{"compound": "SnPb₄Se₃Te₂", "space_group": "I4mm", "method": "GGA-PBEsol", "lowest Γ-point phonon frequency excluding acoustic modes (imaginary reported as negative) [cm⁻¹]": -55.65}
{"compound": "Sn₂NbSe₂S₄", "space_group": "C2/m", "system": "(001) in-plane biaxial strain of -0.75%", "method": "HSEsol", "electronic density of states near the Fermi level (within about 0.2 eV) [states/eV per atom]": 0.163}
{"compound": "Cu4Rh2NiAl7", "space_group": "C2/m", "method": "HISS", "electronic density of states near the Fermi level (within about 0.4 eV) [states/eV per atom]": 0.201}
{"compound": "NiMo₄Ti₅", "space_group": "P4/mmm", "method": "r²SCAN", "electronic density of states near the Fermi level (within about 0.2 eV) [states/eV per atom]": 1.287}